According to MGGAC, Cu2CoCrO4 [C2/m] (remark: doubtful: the run may have ended in a false, metastable or unconverged electronic or spin state) has a net magnetic moment of 0.25 μB/atom.
According to MS-PBEl, CaMn2Si2N [I4/mmm] (remark: not the ground state) has a net magnetic moment of 0.73 μB/atom.
According to DFT-PBEsol, VSn intermetallic [R3̄m] (at the lattice parameters of SiSn) has a net magnetic moment of 0.61 μB/atom.
At the DFT-HSE06 level, gamma-Ni₂SiO₄ (+1.6% biaxial (110) strain at constant perpendicular cell length) shows a net magnetic moment of 0.57 μB/atom.